DFT results

1. Li3Y (Fm-3m, No. 225): GGA-PBEsol density of electronic states g(E) within roughly 0.2 eV on either side of the Fermi level 1.216 states/eV per atom, mean carrier speed at the Fermi energy 2.753 10⁵ m/s, second-order elastic constant C11 16.94 GPa, second-order elastic constant C12 24.16 GPa, second-order elastic constant C44 2.43 GPa
2. Cu3Au-type Ni3Pt: EAM (force field) (remark: without LO-TO splitting) highest phonon wavenumber at q = 0 (without LO–TO splitting) 287 cm^-1
3. ordered Cd0.5Hg0.5Te (P3m1, No. 156), +2% biaxial strain in (0001), no Poisson relaxation: GGA-PBEsol average nearest-neighbor distance 2.845 Å, smallest first-neighbour distance of mercury 2.854 Å, distance from Hg to its farthest first-shell neighbor 2.855 Å
4. NbHfSi4 (F222, No. 22): GGA-PBE ρ_calc 6.894 g/cm^3, average nearest-neighbor distance 2.598 Å, unit-cell edge length a 4.944 Å, b lattice parameter 8.499 Å, lattice parameter c 8.797 Å, avg. NN distance at the Nb site (10 neighbors) 2.768 Å